Relaxed structures from a DFT study of W on C's site at the 30° Shockley partial in C (Fd-3m)

They can include metastable forms and reference structures, such as a clean host or a free molecule. Learned potentials proposed many of the starting structures, and made any amorphous part.

The defect in the dipole's cell (C575W), relaxed in r2SCAN:
576
Lattice="13.4648 -12.3769 0.6472 12.7765 12.3769 -0.4994 0 0 10.0687" pbc="T T T"
C 7.86 4.347 -0.157
C 7.859 5.905 -0.169
C 10.815 3.849 -0.057
C 16.619 4.388 -0.08
C 12.257 5.907 -0.056
C 16.609 5.921 -0.09
C 9.331 6.42 -0.107
C 13.711 6.422 -0.053
C 18.051 6.447 -0.129
C 9.344 7.97 -0.088
C 9.405 1.781 -0.024
C 13.779 1.799 0.009
C 10.851 2.308 -0.018
C 15.214 2.32 -0.014
C 15.181 3.862 -0.047
C 12.268 4.366 -0.047
C 13.719 7.962 -0.039
C 10.818 8.481 -0.044
C 15.169 8.474 -0.048
C 10.858 10.026 0.003
C 15.193 10.012 -0.012
C 12.331 10.544 0.027
C 8.118 -0.291 0.132
C 12.403 -0.262 0.083
C 9.511 0.237 0.076
C 8.143 -1.85 0.205
C 16.83 -1.817 0.193
C 18.158 0.232 0.153
C 18.375 -4.398 0.328
C 6.736 -3.934 0.31
C 6.735 -2.449 0.301
C 5.278 -4.418 0.372
C 19.863 -3.894 0.424
C 19.855 -2.366 0.429
C 3.851 -1.856 0.464
C 21.368 -1.797 0.605
C 3.885 -0.28 0.556
C 2.505 0.25 0.619
C 2.628 1.813 0.739
C 25.88 -0.265 0.755
C 24.461 0.265 0.788
C 4.129 2.313 0.804
C 21.486 -0.225 0.853
C 4.16 3.856 0.866
C 21.665 2.394 0.992
C 21.682 3.923 1.008
C 5.644 4.348 0.983
C 20.221 1.926 1.132
C 8.61 3.836 1.141
C 18.773 4.456 1.128
C 18.773 5.961 1.117
C 7.127 6.422 1.06
C 6.026 -0.434 1.199
C 7.184 1.743 1.156
C 15.943 1.809 1.25
C 8.641 2.291 1.188
C 17.37 2.341 1.202
C 13.004 3.854 1.222
C 17.345 3.89 1.17
C 10.073 4.36 1.179
C 14.449 4.372 1.211
C 10.065 5.906 1.169
C 14.437 5.911 1.201
C 11.528 6.421 1.197
C 15.883 6.429 1.181
C 11.54 7.965 1.214
C 15.888 7.96 1.19
C 13.002 8.479 1.23
C 14.567 -0.26 1.342
C 11.66 0.251 1.333
C 15.988 0.258 1.323
C 11.595 1.794 1.265
C 13.037 2.313 1.256
C 13.037 10.022 1.271
C 14.493 10.538 1.274
C 11.75 -10.542 1.378
C 13.206 -10.029 1.381
C 13.239 -8.486 1.427
C 14.701 -7.978 1.446
C 13.233 -3.861 1.444
C 13.199 -2.32 1.412
C 10.29 -1.813 1.417
C 14.638 -1.806 1.407
C 10.229 -0.271 1.359
C 18.87 -0.222 1.409
C 7.348 0.203 1.351
C 10.351 -7.953 1.468
C 10.355 -6.421 1.479
C 14.711 -6.435 1.467
C 11.802 -5.911 1.46
C 16.174 -5.929 1.502
C 11.789 -4.374 1.452
C 16.164 -4.383 1.495
C 8.888 -3.874 1.495
C 17.627 -3.87 1.542
C 8.863 -2.34 1.463
C 17.594 -2.324 1.504
C 6.009 -1.904 1.548
C 20.198 0.438 1.475
C 19.119 -6.469 1.629
C 7.454 -5.919 1.562
C 7.451 -4.404 1.556
C 19.06 -1.792 1.563
C 20.601 -4.403 1.709
C 4.555 -3.907 1.655
C 4.572 -2.387 1.669
C 22.082 -3.885 1.804
C 4.738 0.214 1.792
C 22.113 -2.334 1.856
C 23.615 -1.826 1.914
C 1.786 -0.271 1.857
C 0.369 0.257 1.891
C 23.74 -0.259 2.024
C 22.354 0.271 2.081
C 4.865 1.763 2.059
C 22.389 1.856 2.187
C 6.387 2.243 2.305
C 6.386 3.815 2.29
C 20.959 4.434 2.291
C 7.86 5.903 2.349
C 19.501 2.464 2.371
C 19.498 3.956 2.358
C 7.862 4.345 2.362
C 16.616 4.392 2.436
C 16.607 5.925 2.427
C 9.331 6.421 2.41
C 18.051 6.454 2.39
C 9.344 7.973 2.427
C 9.396 1.78 2.497
C 13.775 1.801 2.527
C 18.092 1.854 2.462
C 10.847 2.306 2.501
C 15.209 2.323 2.503
C 10.813 3.847 2.46
C 15.178 3.865 2.47
C 12.267 4.366 2.471
C 12.257 5.907 2.461
C 13.711 6.424 2.464
C 13.721 7.964 2.478
C 10.818 8.482 2.473
C 15.174 8.478 2.468
C 10.857 10.026 2.52
C 15.206 10.018 2.503
C 12.329 10.543 2.545
C 13.914 -10.552 2.625
C 12.401 -0.261 2.602
C 16.717 -0.249 2.604
C 9.47 0.24 2.606
C 13.828 0.255 2.583
C 18.113 0.279 2.573
C 11.049 -10.015 2.664
C 15.386 -10.038 2.652
C 11.071 -8.473 2.704
C 15.423 -8.496 2.705
C 12.521 -7.966 2.696
C 12.528 -6.426 2.714
C 13.982 -5.917 2.72
C 9.618 -4.381 2.741
C 13.97 -4.376 2.713
C 11.058 -3.862 2.71
C 15.422 -3.864 2.729
C 11.026 -2.324 2.678
C 15.384 -2.322 2.691
C 8.12 -1.831 2.727
C 12.459 -1.805 2.657
C 16.829 -1.799 2.704
C 8.026 -0.299 2.661
C 16.899 -7.994 2.757
C 8.184 -6.426 2.794
C 16.91 -6.444 2.779
C 9.629 -5.911 2.751
C 18.383 -5.937 2.85
C 18.381 -4.377 2.838
C 6.716 -3.888 2.833
C 6.702 -2.347 2.823
C 5.274 -4.405 2.893
C 19.861 -3.854 2.911
C 19.86 -2.284 2.893
C 3.886 -1.854 2.979
C 21.4 -1.789 3.105
C 3.991 -0.3 3.061
C 2.553 0.246 3.118
C 20.271 0.438 3.181
C 25.877 -0.265 3.277
C 21.591 -0.227 3.299
C 24.462 0.263 3.308
C 2.641 1.809 3.251
C 4.135 2.307 3.316
C 4.164 3.856 3.38
C 20.257 1.915 3.54
C 21.682 2.4 3.483
C 21.689 3.922 3.515
C 5.646 4.35 3.497
C 18.783 4.433 3.633
C 18.779 5.949 3.628
C 7.123 6.434 3.57
C 7.162 1.735 3.683
C 8.634 2.286 3.708
C 17.367 2.357 3.712
C 8.606 3.833 3.66
C 13.002 3.855 3.739
C 17.345 3.894 3.684
C 10.071 4.358 3.697
C 14.446 4.375 3.727
C 10.064 5.905 3.685
C 14.435 5.912 3.718
C 11.528 6.42 3.714
C 15.88 6.432 3.697
C 11.541 7.964 3.731
C 15.885 7.96 3.709
C 13.003 8.478 3.746
C 18.958 -0.202 3.754
C 11.661 0.251 3.843
C 15.984 0.264 3.831
C 11.595 1.795 3.781
C 15.94 1.816 3.766
C 13.035 2.314 3.773
C 13.04 10.021 3.785
C 14.497 10.538 3.787
C 11.752 -10.543 3.895
C 13.207 -10.028 3.899
C 13.24 -8.484 3.944
C 13.199 -2.319 3.929
C 10.291 -1.813 3.93
C 14.638 -1.803 3.923
C 10.235 -0.27 3.869
C 14.564 -0.257 3.858
C 7.272 0.202 3.936
C 10.354 -7.953 3.982
C 14.702 -7.975 3.963
C 10.356 -6.421 3.995
C 14.713 -6.432 3.984
C 11.802 -5.91 3.977
C 16.177 -5.923 4.018
C 11.789 -4.373 3.969
C 16.169 -4.374 4.01
C 8.888 -3.877 4.006
C 13.234 -3.86 3.961
C 8.864 -2.341 3.975
C 17.605 -2.302 4.004
C 19.078 -1.75 4.028
C 19.119 -6.462 4.143
C 7.456 -5.925 4.067
C 7.451 -4.408 4.061
C 17.635 -3.854 4.052
C 20.597 -4.377 4.214
C 4.55 -3.908 4.177
C 4.561 -2.393 4.206
C 5.983 -1.9 4.159
C 22.081 -3.879 4.317
C 22.113 -2.33 4.371
C 23.611 -1.823 4.432
C 1.799 -0.272 4.363
C 4.659 0.221 4.375
C 0.382 0.257 4.396
C 5.971 -0.43 4.524
C 23.719 -0.256 4.543
C 22.298 0.282 4.584
C 4.843 1.773 4.587
C 22.372 1.851 4.697
C 6.379 2.256 4.825
C 6.383 3.821 4.808
C 20.963 4.427 4.801
C 18.111 1.852 4.943
C 19.531 2.383 4.857
C 19.519 3.918 4.857
C 7.859 4.349 4.878
C 16.613 4.404 4.945
C 7.858 5.91 4.862
C 16.606 5.929 4.94
C 9.331 6.422 4.924
C 18.052 6.449 4.901
C 9.344 7.971 4.94
C 18.185 0.298 4.966
C 9.404 1.781 5.012
C 13.774 1.802 5.043
C 10.85 2.308 5.017
C 15.206 2.326 5.017
C 10.815 3.849 4.978
C 15.177 3.868 4.984
C 12.268 4.367 4.989
C 12.257 5.908 4.979
C 13.71 6.423 4.982
C 13.718 7.963 4.996
C 10.82 8.481 4.988
C 15.168 8.475 4.987
C 10.862 10.024 5.033
C 15.192 10.013 5.023
C 13.919 -10.551 5.139
C 12.398 -0.261 5.121
C 16.751 -0.242 5.076
C 9.51 0.238 5.111
C 13.828 0.257 5.1
C 12.334 10.543 5.059
C 11.043 -10.019 5.179
C 15.389 -10.038 5.167
C 11.069 -8.475 5.22
C 15.425 -8.495 5.22
C 12.521 -7.967 5.213
C 12.529 -6.426 5.23
C 13.983 -5.915 5.237
C 13.973 -4.373 5.229
C 11.057 -3.861 5.227
C 15.427 -3.859 5.244
C 11.025 -2.323 5.196
C 15.392 -2.315 5.203
C 8.143 -1.849 5.239
C 12.46 -1.804 5.175
C 16.839 -1.788 5.206
C 8.118 -0.291 5.168
C 16.9 -7.994 5.272
C 8.183 -6.426 5.307
C 16.912 -6.442 5.294
C 9.629 -5.911 5.266
C 9.617 -4.38 5.258
C 6.736 -3.933 5.344
C 6.735 -2.449 5.335
C 18.383 -5.933 5.363
C 5.278 -4.417 5.405
C 18.382 -4.369 5.35
C 19.857 -3.84 5.422
C 19.86 -2.263 5.403
C 3.85 -1.855 5.5
C 21.391 -1.789 5.621
C 3.885 -0.28 5.592
C 2.505 0.251 5.654
C 25.891 -0.264 5.783
C 21.558 -0.236 5.809
C 24.481 0.264 5.81
C 2.628 1.814 5.774
C 4.129 2.315 5.838
C 4.161 3.859 5.899
C 21.681 2.39 6.004
C 21.688 3.92 6.032
C 5.644 4.352 6.015
C 20.259 1.899 6.089
C 18.785 4.441 6.13
C 18.781 5.952 6.133
C 7.122 6.436 6.084
C 6.026 -0.433 6.235
C 18.885 -0.188 6.19
C 20.261 0.396 6.185
C 7.184 1.743 6.19
C 8.641 2.292 6.223
C 17.363 2.391 6.195
C 8.609 3.838 6.175
C 17.343 3.909 6.182
C 10.072 4.361 6.214
C 14.449 4.374 6.245
C 10.064 5.908 6.203
C 14.437 5.912 6.236
C 11.527 6.422 6.232
C 15.883 6.43 6.215
C 11.539 7.966 6.249
C 15.888 7.961 6.226
C 16.009 0.269 6.335
C 11.596 1.794 6.301
C 15.947 1.822 6.273
C 13.038 2.314 6.291
C 13.004 3.855 6.257
C 13.001 8.48 6.266
C 13.036 10.023 6.307
C 14.493 10.538 6.309
C 11.753 -10.542 6.409
C 13.208 -10.027 6.415
C 13.206 -2.317 6.445
C 14.65 -1.799 6.438
C 10.23 -0.271 6.396
C 14.581 -0.254 6.367
C 7.348 0.204 6.386
C 11.661 0.252 6.369
C 13.241 -8.484 6.46
C 10.354 -7.953 6.498
C 14.703 -7.976 6.48
C 10.357 -6.42 6.511
C 14.714 -6.432 6.5
C 11.803 -5.909 6.493
C 16.177 -5.923 6.534
C 11.791 -4.372 6.485
C 16.17 -4.374 6.525
C 8.889 -3.875 6.528
C 13.238 -3.858 6.477
C 8.863 -2.34 6.498
C 17.603 -2.303 6.517
C 10.291 -1.813 6.452
C 19.041 -1.744 6.534
C 7.457 -5.922 6.589
C 7.452 -4.406 6.587
C 17.634 -3.855 6.567
C 6.009 -1.904 6.582
C 19.118 -6.461 6.659
C 20.596 -4.377 6.728
C 4.556 -3.908 6.688
C 4.572 -2.387 6.704
C 22.083 -3.885 6.829
C 4.737 0.214 6.827
C 22.119 -2.349 6.88
C 23.622 -1.827 6.942
C 1.785 -0.271 6.894
C 0.368 0.258 6.927
C 23.765 -0.258 7.037
C 22.381 0.255 7.076
C 4.864 1.764 7.093
C 22.383 1.853 7.217
C 18.114 0.394 7.339
C 6.386 2.244 7.339
C 6.386 3.817 7.323
C 20.969 4.446 7.316
C 18.068 1.902 7.426
C 19.507 2.498 7.385
C 19.505 3.976 7.367
C 7.86 4.348 7.394
C 7.858 5.909 7.38
C 9.329 6.423 7.444
C 18.055 6.446 7.419
C 9.396 1.78 7.531
C 10.848 2.306 7.536
C 15.217 2.323 7.535
C 10.813 3.848 7.495
C 15.183 3.864 7.503
C 12.268 4.366 7.506
C 16.621 4.391 7.467
C 12.257 5.908 7.496
C 16.61 5.923 7.461
C 13.711 6.423 7.499
C 9.341 7.974 7.462
C 13.72 7.964 7.513
C 10.816 8.483 7.509
C 15.174 8.477 7.504
C 15.205 10.017 7.538
C 12.411 -0.26 7.637
C 16.782 -0.234 7.617
C 9.471 0.24 7.641
C 13.846 0.257 7.616
C 13.783 1.801 7.561
C 10.854 10.028 7.556
C 12.325 10.544 7.582
C 13.912 -10.552 7.66
C 11.045 -10.013 7.7
C 15.385 -10.037 7.687
C 11.072 -8.469 7.737
C 15.422 -8.496 7.739
C 12.522 -7.965 7.73
C 12.53 -6.423 7.747
C 13.974 -4.372 7.746
C 11.061 -3.86 7.744
C 11.03 -2.322 7.712
C 15.403 -2.312 7.724
C 12.466 -1.803 7.691
C 16.865 -1.79 7.736
C 8.027 -0.299 7.695
C 16.898 -7.995 7.79
C 8.187 -6.42 7.823
C 16.909 -6.446 7.812
C 9.633 -5.906 7.783
C 13.984 -5.915 7.753
C 9.621 -4.378 7.774
C 15.43 -3.861 7.761
C 8.121 -1.831 7.761
C 18.381 -5.937 7.88
C 5.276 -4.41 7.923
C 18.377 -4.379 7.868
C 6.717 -3.891 7.865
C 19.855 -3.852 7.94
C 6.702 -2.348 7.856
C 19.857 -2.288 7.953
C 3.885 -1.855 8.014
C 21.431 -1.819 8.138
C 3.99 -0.3 8.096
C 2.551 0.246 8.154
W 19.907 0.468 8.222
C 21.701 -0.327 8.263
C 25.87 -0.264 8.317
C 24.451 0.265 8.345
C 2.639 1.809 8.285
C 4.134 2.306 8.35
C 4.163 3.855 8.413
C 21.696 2.453 8.54
C 5.645 4.349 8.531
C 21.711 3.962 8.552
C 7.123 6.43 8.604
C 7.162 1.736 8.717
C 20.247 2.216 8.704
C 8.634 2.286 8.741
C 17.374 2.338 8.744
C 8.605 3.834 8.693
C 17.351 3.886 8.722
C 10.071 4.359 8.731
C 18.781 4.438 8.673
C 10.063 5.906 8.72
C 18.779 5.95 8.661
C 11.527 6.421 8.749
C 15.883 6.427 8.733
C 15.886 7.957 8.744
C 11.598 1.794 8.815
C 15.954 1.81 8.803
C 13.04 2.313 8.807
C 13.005 3.854 8.773
C 14.45 4.372 8.762
C 14.437 5.91 8.753
C 11.539 7.965 8.766
C 13.002 8.479 8.781
C 13.037 10.022 8.821
C 14.495 10.538 8.822
C 11.744 -10.543 8.932
C 13.203 -10.028 8.935
C 10.238 -0.27 8.902
C 14.592 -0.257 8.89
C 11.666 0.251 8.877
C 16.033 0.265 8.869
C 13.237 -8.486 8.979
C 14.699 -7.979 8.998
C 10.365 -7.931 9.018
C 10.364 -6.409 9.03
C 14.709 -6.437 9.018
C 11.807 -5.903 9.011
C 11.793 -4.369 9.003
C 16.16 -4.393 9.045
C 8.889 -3.876 9.04
C 13.239 -3.857 8.995
C 8.865 -2.341 9.009
C 13.206 -2.317 8.962
C 10.293 -1.813 8.963
C 14.651 -1.801 8.957
C 7.272 0.202 8.97
C 7.457 -5.924 9.101
C 16.171 -5.933 9.052
C 7.452 -4.407 9.095
C 17.616 -3.89 9.091
C 17.59 -2.365 9.063
C 19.118 -6.465 9.177
C 4.552 -3.912 9.211
C 4.562 -2.395 9.239
C 5.984 -1.901 9.193
C 19.067 -1.931 9.196
C 20.597 -4.387 9.257
C 22.078 -3.884 9.361
C 22.111 -2.337 9.419
C 19.026 -0.536 9.377
C 1.795 -0.272 9.399
C 4.659 0.22 9.409
C 0.375 0.257 9.433
C 23.603 -1.823 9.476
C 5.971 -0.431 9.557
C 23.695 -0.254 9.596
C 22.245 0.288 9.634
C 4.843 1.773 9.621
C 22.356 1.861 9.745
C 6.382 3.82 9.842
C 6.379 2.255 9.859
C 19.493 3.968 9.945
C 20.961 4.447 9.852
C 18.117 1.826 10.011
C 19.509 2.46 9.975
C 13.838 0.255 10.133
C 13.915 -10.552 10.174
C 11.036 -10.018 10.22
C 15.387 -10.04 10.201
C 12.52 -7.967 10.249
C 11.026 -2.322 10.229
C 15.386 -2.326 10.245
C 12.462 -1.804 10.207
C 16.739 -0.264 10.17
C 11.067 -8.472 10.257
C 15.423 -8.498 10.255
C 16.897 -7.999 10.307
C 16.907 -6.451 10.33
C 8.183 -6.415 10.348
C 12.528 -6.426 10.266
C 9.63 -5.905 10.303
C 13.981 -5.919 10.272
C 9.618 -4.377 10.293
C 13.97 -4.377 10.265
C 11.058 -3.859 10.262
C 15.421 -3.87 10.281
C 18.379 -5.947 10.403
